Compound	Case	Theory	Remark	Result
gas-phase reaction As(iPr)Cl2 → AsCl2 + iPr	-	PBE0-D3(BJ)	-	bond dissociation enthalpy (BDE) at 298 K 236.3 kJ/mol; ΔS(298 K, 1 bar) for the reaction 191 J/(mol K)
the gas-phase reaction Ta(OH) → Ta + OH	-	ωB97M-V//PBE0-D3(BJ)	not checked against measurements; spin-orbit coupling is treated only roughly	bond dissociation enthalpy (BDE) at 298 K 446.4 kJ/mol; ΔG (298 K, 1 bar) 414 kJ/mol; ΔG (500 K, 1 bar) 391 kJ/mol; ΔG (700 K, 1 bar) 367 kJ/mol
the gas-phase reaction ScCl2(OH) → ScCl2 + OH	-	CCSD(T)//PBE0-D3(BJ)	not checked against measurements	bond dissociation enthalpy (BDE) at 298 K 544.5 kJ/mol
gas-phase reaction SiMe3(CH2Ph) → SiMe3 + CH2Ph	-	CCSD(T)//PBE0-D3(BJ)	-	bond dissociation enthalpy (BDE) at 298 K 335.8 kJ/mol
gas-phase reaction BiHMe2 → BiMe2 + H	-	ωB97M(2)//PBE0-D3(BJ)	not checked against measurements	bond dissociation enthalpy (BDE) at 298 K 247.6 kJ/mol
gas-phase reaction ZrCl3(NHEt) → ZrCl3 + NHEt	-	PBE0-D3(BJ)	not checked against measurements	bond dissociation enthalpy (BDE) at 298 K 386.1 kJ/mol; ΔS(298 K, 1 bar) for the reaction 167 J/(mol K)
gas-phase reaction Rh(C5Me5)(CO)2 → Rh(C5Me5)(CO) + CO	-	CCSD(T)//PBE0-D3(BJ)	not checked against measurements; a ground state's spin is unsure	bond dissociation enthalpy (BDE) at 298 K 221.9 kJ/mol
gas-phase reaction GaCl2(dmae) → GaCl2 + dmae	dmae: 2-dimethylaminoethoxo	ωB97M-V//PBE0-D3(BJ)	not checked against measurements; unsure, as CCSD(T) disagrees	bond dissociation enthalpy (BDE) at 298 K 464.3 kJ/mol; ΔG (298 K, 1 bar) 401 kJ/mol; ΔG (500 K, 1 bar) 358 kJ/mol; ΔG (700 K, 1 bar) 315 kJ/mol